| Compound | System | Functional | Remark | Log10 of the uptake rate on Ru(0001) over that on SiO2 (250 °C) | Log10 of the uptake rate on Ru(0001) over that on SiO2 (400 °C) | Log10 of the uptake rate on Ru(0001) over that on SiO2 (550 °C) |
|---|---|---|---|---|---|---|
| clean (0001) surface of ruthenium in comparison with amorphous SiO2 bearing 4.1 OH per square nanometer | initial uptake of MoCl5 after the inhibitor butanal (100 Pa; a full layer wherever it stays), under 10 Pa of precursor | transition-state theory on r2SCAN+rVV10 (no better than guessing on published processes) | this method missed its lab check on sticking probabilities; first steps on ideal surfaces, not a film's selectivity; one patch of a glass that a learned potential made; the slab has a lower form; this approach missed its lab check on selectivity; uptake on Ru(0001) is rough; uptake on SiO2 may be too low | 1.0 | 1.8 | 2.2 |